Within r2SCAN meta-GGA, Fe4MnTi3 (P4/mmm, no. 123) is found to have a ratio of absorption cross-section to particle volume for a small sphere suspended in water at wavelengths of 400 to 700 nm of 12 μm²/μm³ and a ratio of absorption cross-section to particle volume for a small sphere suspended in water at wavelengths of 700 to 1350 nm of 5.8 μm²/μm³.
Within r2SCAN meta-GGA, SnNi4Mg (F-43m, no. 216) is found to have a ratio of absorption cross-section to particle volume for a small sphere suspended in water at wavelengths of 400 to 700 nm of 21 μm²/μm³ and a ratio of absorption cross-section to particle volume for a small sphere suspended in water at wavelengths of 700 to 1350 nm of 4.2 μm²/μm³.
Within r2SCAN meta-GGA, V2Ni6Pt (C2/m) is found to have a ratio of absorption cross-section to particle volume for a small sphere suspended in water at wavelengths of 400 to 700 nm of 7.8 μm²/μm³ and a ratio of absorption cross-section to particle volume for a small sphere suspended in water at wavelengths of 700 to 1350 nm of 2.3 μm²/μm³.
TbMo6S8 (R-3) was studied in r2SCAN meta-GGA, where its ratio of absorption cross-section to particle volume for a small sphere suspended in water at wavelengths of 400 to 700 nm equals 7.9 μm²/μm³ and its ratio of absorption cross-section to particle volume for a small sphere suspended in water at wavelengths of 700 to 1350 nm equals 1.2 μm²/μm³.
AuPd2As (Cmcm, no. 63) was studied in r2SCAN meta-GGA, where its ratio of absorption cross-section to particle volume for a small sphere suspended in water at wavelengths of 400 to 700 nm equals 18 μm²/μm³ and its ratio of absorption cross-section to particle volume for a small sphere suspended in water at wavelengths of 700 to 1350 nm equals 5.0 μm²/μm³.
ZnNi3 (Pmmn, no. 59) was studied in r2SCAN meta-GGA, where its ratio of absorption cross-section to particle volume for a small sphere suspended in water at wavelengths of 400 to 700 nm equals 19 μm²/μm³ and its ratio of absorption cross-section to particle volume for a small sphere suspended in water at wavelengths of 700 to 1350 nm equals 3.8 μm²/μm³.
Within r2SCAN meta-GGA, NaZn4Sb3 (P63/mmc) is found to have a ratio of absorption cross-section to particle volume for a small sphere suspended in water at wavelengths of 400 to 700 nm of 5.2 μm²/μm³ and a ratio of absorption cross-section to particle volume for a small sphere suspended in water at wavelengths of 700 to 1350 nm of 1.1 μm²/μm³.
Within r2SCAN meta-GGA, InEu (P4/mmm, no. 123) is found to have a ratio of absorption cross-section to particle volume for a small sphere suspended in water at wavelengths of 400 to 700 nm of 16 μm²/μm³ and a ratio of absorption cross-section to particle volume for a small sphere suspended in water at wavelengths of 700 to 1350 nm of 7.5 μm²/μm³.
NiLaSb2 (P4/nmm, no. 129) was studied in r2SCAN meta-GGA, where its ratio of absorption cross-section to particle volume for a small sphere suspended in water at wavelengths of 400 to 700 nm equals 19 μm²/μm³ and its ratio of absorption cross-section to particle volume for a small sphere suspended in water at wavelengths of 700 to 1350 nm equals 6.8 μm²/μm³.
Within r2SCAN meta-GGA, Ni12BaP6 (R-3m, no. 166) is found to have a ratio of absorption cross-section to particle volume for a small sphere suspended in water at wavelengths of 400 to 700 nm of 19 μm²/μm³ and a ratio of absorption cross-section to particle volume for a small sphere suspended in water at wavelengths of 700 to 1350 nm of 6.5 μm²/μm³.
Sc3Ag4Si4 (Immm) was studied in r2SCAN meta-GGA, where its ratio of absorption cross-section to particle volume for a small sphere suspended in water at wavelengths of 400 to 700 nm equals 16 μm²/μm³ and its ratio of absorption cross-section to particle volume for a small sphere suspended in water at wavelengths of 700 to 1350 nm equals 6.3 μm²/μm³.
Within r2SCAN meta-GGA, LaPd3Au9 (C2/m) is found to have a ratio of absorption cross-section to particle volume for a small sphere suspended in water at wavelengths of 400 to 700 nm of 18 μm²/μm³ and a ratio of absorption cross-section to particle volume for a small sphere suspended in water at wavelengths of 700 to 1350 nm of 5.6 μm²/μm³.
Within r2SCAN meta-GGA, Sc2Ir5AlB2 (P4/mbm) is found to have a ratio of absorption cross-section to particle volume for a small sphere suspended in water at wavelengths of 400 to 700 nm of 9.9 μm²/μm³ and a ratio of absorption cross-section to particle volume for a small sphere suspended in water at wavelengths of 700 to 1350 nm of 3.8 μm²/μm³.
Ga2AgMg5 (Pbam, no. 55) was studied in r2SCAN meta-GGA, where its ratio of absorption cross-section to particle volume for a small sphere suspended in water at wavelengths of 400 to 700 nm equals 7.9 μm²/μm³ and its ratio of absorption cross-section to particle volume for a small sphere suspended in water at wavelengths of 700 to 1350 nm equals 2.2 μm²/μm³.
AuYRbTe3 (Cmcm, no. 63) was studied in r2SCAN+rVV10, where its ratio of absorption cross-section to particle volume for a small sphere suspended in water at wavelengths of 400 to 700 nm equals 4.9 μm²/μm³ and its ratio of absorption cross-section to particle volume for a small sphere suspended in water at wavelengths of 700 to 1350 nm equals 14 μm²/μm³.
GaPdYCa (F-43m, no. 216) was studied in r2SCAN meta-GGA, where its ratio of absorption cross-section to particle volume for a small sphere suspended in water at wavelengths of 400 to 700 nm equals 21 μm²/μm³ and its ratio of absorption cross-section to particle volume for a small sphere suspended in water at wavelengths of 700 to 1350 nm equals 14 μm²/μm³.
YAu4Zn (C2/m) was studied in r2SCAN meta-GGA, where its ratio of absorption cross-section to particle volume for a small sphere suspended in water at wavelengths of 400 to 700 nm equals 25 μm²/μm³ and its ratio of absorption cross-section to particle volume for a small sphere suspended in water at wavelengths of 700 to 1350 nm equals 3.5 μm²/μm³.
Within r2SCAN meta-GGA, BaCaLa2Pt (P4/mmm) is found to have a ratio of absorption cross-section to particle volume for a small sphere suspended in water at wavelengths of 400 to 700 nm of 31 μm²/μm³ and a ratio of absorption cross-section to particle volume for a small sphere suspended in water at wavelengths of 700 to 1350 nm of 7.4 μm²/μm³.
Within r2SCAN meta-GGA, ZnPtPdTi (I-4m2, no. 119) is found to have a ratio of absorption cross-section to particle volume for a small sphere suspended in water at wavelengths of 400 to 700 nm of 11 μm²/μm³ and a ratio of absorption cross-section to particle volume for a small sphere suspended in water at wavelengths of 700 to 1350 nm of 4.2 μm²/μm³.
Within r2SCAN meta-GGA, CoNi2B (Cmcm) is found to have a ratio of absorption cross-section to particle volume for a small sphere suspended in water at wavelengths of 400 to 700 nm of 18 μm²/μm³ and a ratio of absorption cross-section to particle volume for a small sphere suspended in water at wavelengths of 700 to 1350 nm of 4.3 μm²/μm³.
Within r2SCAN meta-GGA, InZrAg2 (P4mm, no. 99) is found to have a ratio of absorption cross-section to particle volume for a small sphere suspended in water at wavelengths of 400 to 700 nm of 14 μm²/μm³ and a ratio of absorption cross-section to particle volume for a small sphere suspended in water at wavelengths of 700 to 1350 nm of 6.9 μm²/μm³.
Hf2Pd3Cu4 (C2/m) was studied in r2SCAN meta-GGA, where its ratio of absorption cross-section to particle volume for a small sphere suspended in water at wavelengths of 400 to 700 nm equals 11 μm²/μm³ and its ratio of absorption cross-section to particle volume for a small sphere suspended in water at wavelengths of 700 to 1350 nm equals 5.7 μm²/μm³.
Within r2SCAN meta-GGA, Mg2YSi2 (P4/mmm, no. 123) is found to have a ratio of absorption cross-section to particle volume for a small sphere suspended in water at wavelengths of 400 to 700 nm of 13 μm²/μm³ and a ratio of absorption cross-section to particle volume for a small sphere suspended in water at wavelengths of 700 to 1350 nm of 7.3 μm²/μm³.
Within r2SCAN meta-GGA, CeAu2In (Fm-3m) is found to have a ratio of absorption cross-section to particle volume for a small sphere suspended in water at wavelengths of 400 to 700 nm of 25 μm²/μm³ and a ratio of absorption cross-section to particle volume for a small sphere suspended in water at wavelengths of 700 to 1350 nm of 4.0 μm²/μm³.
Within r2SCAN meta-GGA, Cu2TiZr3 (P4/mmm, no. 123) is found to have a ratio of absorption cross-section to particle volume for a small sphere suspended in water at wavelengths of 400 to 700 nm of 17 μm²/μm³ and a ratio of absorption cross-section to particle volume for a small sphere suspended in water at wavelengths of 700 to 1350 nm of 4.4 μm²/μm³.
Within r2SCAN meta-GGA, BiRhMg2 (P4/mmm, no. 123) is found to have a ratio of absorption cross-section to particle volume for a small sphere suspended in water at wavelengths of 400 to 700 nm of 23 μm²/μm³ and a ratio of absorption cross-section to particle volume for a small sphere suspended in water at wavelengths of 700 to 1350 nm of 3.1 μm²/μm³.
Within r2SCAN meta-GGA, Ti3Zr3Ge2Si (P-62m, no. 189) is found to have a ratio of absorption cross-section to particle volume for a small sphere suspended in water at wavelengths of 400 to 700 nm of 15 μm²/μm³ and a ratio of absorption cross-section to particle volume for a small sphere suspended in water at wavelengths of 700 to 1350 nm of 3.8 μm²/μm³.
Ru2Ta (Pnma, no. 62) was studied in r2SCAN meta-GGA, where its ratio of absorption cross-section to particle volume for a small sphere suspended in water at wavelengths of 400 to 700 nm equals 7.6 μm²/μm³ and its ratio of absorption cross-section to particle volume for a small sphere suspended in water at wavelengths of 700 to 1350 nm equals 3.5 μm²/μm³.
Within r2SCAN meta-GGA, Zn4Rh4Ba3 (I-43m, no. 217) is found to have a ratio of absorption cross-section to particle volume for a small sphere suspended in water at wavelengths of 400 to 700 nm of 19 μm²/μm³ and a ratio of absorption cross-section to particle volume for a small sphere suspended in water at wavelengths of 700 to 1350 nm of 3.6 μm²/μm³.
W4LaO12 (Im-3m, no. 229) was studied in r2SCAN+U, where its ratio of absorption cross-section to particle volume for a small sphere suspended in water at wavelengths of 400 to 700 nm equals 21 μm²/μm³ and its ratio of absorption cross-section to particle volume for a small sphere suspended in water at wavelengths of 700 to 1350 nm equals 37 μm²/μm³.
Within r2SCAN meta-GGA, NiCoNb4 (P4/mcc, no. 124) is found to have a ratio of absorption cross-section to particle volume for a small sphere suspended in water at wavelengths of 400 to 700 nm of 11 μm²/μm³ and a ratio of absorption cross-section to particle volume for a small sphere suspended in water at wavelengths of 700 to 1350 nm of 3.3 μm²/μm³.
Within r2SCAN meta-GGA, Ni5Ca (Imma, no. 74) is found to have a ratio of absorption cross-section to particle volume for a small sphere suspended in water at wavelengths of 400 to 700 nm of 18 μm²/μm³ and a ratio of absorption cross-section to particle volume for a small sphere suspended in water at wavelengths of 700 to 1350 nm of 4.7 μm²/μm³.